DFT results

## Cmcm NiB(010)/P2_1/c ZrO2(110) stack
r2SCAN+rVV10 results
minimum interfacial distance: 1.98 Å
interfacial dipole shift: 1.36 eV

## I4/mmm MoSi2(001)/I4/mmm CaO2(001) stack
r2SCAN+rVV10 results
minimum interfacial distance: 1.56 Å
interfacial dipole shift: -0.988 eV

## P4/mmm TiAlN2(110) [rock salt (100)]/F-43m InAs(110) stack, lattice match 2
r2SCAN+rVV10 results
minimum interfacial distance: 2.47 Å
interfacial dipole shift: -2.00 eV

## P-3m1 Ta2C(0001) on Pbcn CaNb2O6(010)
r2SCAN+rVV10 results
minimum interfacial distance: 2.07 Å
interfacial dipole shift: 0.691 eV

## Fm-3m TiN(100)/R3m InSe(0001) stack
r2SCAN+rVV10 results
minimum interfacial distance: 3.03 Å
interfacial dipole shift: -1.33 eV

## Fm-3m Ca(110)/F-43m YPtSb(110) stack
r2SCAN+rVV10 results
minimum interfacial distance: 2.73 Å
interfacial dipole shift: -0.753 eV

## P6/mmm LaZn5(10-10)/P2_1/c La2Si2O7(001) stack
r2SCAN+rVV10 results
minimum interfacial distance: 2.06 Å
interfacial dipole shift: 1.61 eV

## I4/mmm VNi3(001) on I41/a BaWO4(112), fit 2
r2SCAN+rVV10 results
minimum interfacial distance: 1.86 Å
interfacial dipole shift: 1.46 eV